Simulation summary

## bixbyite In2O3 [Ia-3], Zn–Ti complex (ZnIn–TiIn), charge +1, spin 1/2, on the In site with 6 O at a mean 2.19 Å and the In site with 6 O at a mean 2.19 Å, about C1 symmetry
PBEsol on HSE06 geometries results
remark: a lower, rearranged state exists
sum of In atomic spin populations: -0.02 electrons
sum of O atomic spin populations: 1.00 electrons
sum of Ti atomic spin populations: 0.00 electrons
sum of Zn atomic spin populations: 0.02 electrons